Simulation summary

Crystal	System	Theory	Remark	W 4f7/2 BE shift from W with 6 bonded F neighbors in WF6 vapor (WF of the adsorbate-free surface added) [eV]	Tungsten 4f7/2 chemical shift (initial-state part, relative to tungsten bonded to 6 F in WF6 vapour, after adding the work function of the surface without adsorbates) [eV]	Core-hole screening part of ΔE_B(W 4f7/2) relative to W coordinated by 6 F in WF6(g), with the adsorbate-free work function Φ added [eV]
bare Ru(0001)	W atom (in Cl3W; bonded to 3 Cl, and to 3 Ru of the surface) of reacted WCl5 (split into Cl3W (on Ru) and 2 × Cl (on Ru)), coverage 0.99 per nm²	r2SCAN ΔSCF on r2SCAN+rVV10 geometries	not checked against measurements; other products may be lower; less sure for a transition metal in a compound	-8.76	-4.31	-4.45